First-principles data

Crystal; Space group; Theory; Remark; Energy of mixing from MgCN2 and ZnCN2 in the R-3m structure [meV/atom]
ZnMg₂C₃N₆; C2/m; LDA; doubtful: it includes the strain energy of another functional's geometry; 1.412